DFT results

1. In<sub>5</sub>Bi<sub>3</sub> (space group I4/mcm): r²SCAN+rVV10 shear modulus 7 GPa, Young's modulus 20 GPa
2. RhPt2 (space group I4/mmm): DFT-r2SCAN shear modulus 96 GPa, Young's modulus 256 GPa
3. La4Ga2O (space group I4/mmm): DFT-r2SCAN shear modulus 25 GPa, Young's modulus 66 GPa
4. Tl<sub>2</sub>BaSnTe<sub>4</sub> (space group I-42m): r²SCAN+rVV10 shear modulus 8 GPa, Young's modulus 21 GPa
5. Zr<sub>8</sub>O<sub>2</sub>N<sub>3</sub> (space group R-3m): DFT-r2SCAN shear modulus 59 GPa, Young's modulus 159 GPa
6. Hf2ReB2 (space group P4/mbm): DFT-r2SCAN shear modulus 181 GPa, Young's modulus 435 GPa
7. Sc<sub>2</sub>W<sub>3</sub>Si<sub>4</sub> (space group Pnma): DFT-r2SCAN shear modulus 112 GPa, Young's modulus 280 GPa
8. ScWOs (space group Cmcm): r²SCAN+rVV10 shear modulus 76 GPa, Young's modulus 204 GPa
9. PtSnTe (space group P2<sub>1</sub>3): r²SCAN+rVV10 shear modulus 63 GPa, Young's modulus 159 GPa
10. MgHfB4 (space group P6/mmm): DFT-r2SCAN shear modulus 154 GPa, Young's modulus 363 GPa
11. Sr<sub>5</sub>Au<sub>2</sub>Bi<sub>5</sub> (space group C2/m): r²SCAN+rVV10 shear modulus 17 GPa, Young's modulus 45 GPa
12. Cs<sub>3</sub>Mo<sub>2</sub>N<sub>5</sub> (space group I4<sub>1</sub>): DFT-r2SCAN shear modulus 15 GPa, Young's modulus 39 GPa
13. NbMnCo<sub>4</sub> (space group F-43m): DFT-r2SCAN shear modulus 76 GPa, Young's modulus 200 GPa
14. lutetium molybdate (Lu<sub>2</sub>Mo<sub>3</sub>O<sub>12</sub>) (space group Pbcn): DFT-r2SCAN shear modulus 19 GPa, Young's modulus 48 GPa
15. ScHf<sub>2</sub>Sb (space group I-4): DFT-r2SCAN shear modulus 52 GPa, Young's modulus 133 GPa
16. Mg<sub>2</sub>Cd<sub>2</sub>Te<sub>3</sub>Se (space group C2): DFT-r2SCAN shear modulus 14 GPa, Young's modulus 39 GPa
17. Ca<sub>2</sub>Nd<sub>2</sub>FeNb<sub>3</sub>O<sub>14</sub> (space group P2/c): DFT-r2SCAN shear modulus 93 GPa, Young's modulus 236 GPa
18. β-cadmium indium selenide (space group I-4): r²SCAN+rVV10 shear modulus 16 GPa, Young's modulus 42 GPa
19. Ba<sub>2</sub>CdO<sub>3</sub> (space group Immm): DFT-r2SCAN shear modulus 34 GPa, Young's modulus 89 GPa
20. Ti<sub>2</sub>TaMo<sub>2</sub> (space group R-3m): DFT-r2SCAN shear modulus 65 GPa, Young's modulus 175 GPa
21. Cr<sub>7</sub>(PO<sub>4</sub>)<sub>6</sub> (space group P-1): r²SCAN+rVV10 shear modulus 65 GPa, Young's modulus 170 GPa
22. Li2CuGe (space group F-43m): DFT-r2SCAN shear modulus 48 GPa, Young's modulus 116 GPa
23. TiNb3C4 (space group Cmmm): DFT-r2SCAN shear modulus 213 GPa, Young's modulus 517 GPa
24. Sc<sub>2</sub>SiTe (space group I4<sub>1</sub>/amd): DFT-r2SCAN shear modulus 44 GPa, Young's modulus 109 GPa
25. Nd<sub>2</sub>NiMnO<sub>6</sub> (space group P2<sub>1</sub>/c): r²SCAN+U shear modulus 85 GPa, Young's modulus 220 GPa
26. ScAsTe (space group Pnma): DFT-r2SCAN shear modulus 47 GPa, Young's modulus 117 GPa
27. Co<sub>2</sub>Sn<sub>13</sub> (space group P-1): DFT-r2SCAN shear modulus 24 GPa, Young's modulus 62 GPa
28. Tl2CdTe2 (space group P21/c): DFT-r2SCAN shear modulus 7 GPa, Young's modulus 19 GPa
29. Sr16Cu7MnO28 (space group P1): r²SCAN+U shear modulus 59 GPa, Young's modulus 149 GPa
30. B3 magnesium oxide: r²SCAN+rVV10 shear modulus 50 GPa, Young's modulus 133 GPa; vs experiment: MgO (Fm-3m): Young's modulus = 310 GPa (ceramic, 298 K); MgO (periclase, Fm-3m): shear modulus = 130.3 GPa (298 K)
31. CaZnTi<sub>2</sub>O<sub>6</sub> (space group R3): DFT-r2SCAN shear modulus 64 GPa, Young's modulus 168 GPa
32. Ag<sub>2</sub>FeSnSe<sub>4</sub> (space group I-4): DFT-r2SCAN shear modulus 14 GPa, Young's modulus 38 GPa